First-principles data

Task: estimate the r2SCAN result for O on N's site with added H near the interface of pseudomorphic Al0.25Ga0.75N on GaN(0001) (4.2 Å into the GaN from interface 1, the Ga face, (0001), of GaN against Al0.25Ga0.75N) (remark: one site in one model; the passivant doesn't stay bonded at the defect; not checked against measurements).
Answer: energy gained by binding H, relative to interstitial H 5.3 Å into GaN, for EF at the GaN valence-band edge -0.35 eV, hydrogen binding energy (> 0 if bound) relative to the interstitial 5.3 Å within GaN, EF at mid-gap of GaN -0.35 eV and energy gained by moving H from an interstitial site 5.3 Å into GaN to the bound site, EF at the conduction-band edge of GaN 0.70 eV